Simulation summary

rigid-ion Morse (force field) gives Co₃MgO₄ (No. 8) a bulk modulus B of 117 GPa. LDA gives CdI2-type cobalt(II) iodide (remark: not the ground state) a net spin moment of 0.3 μB per atom.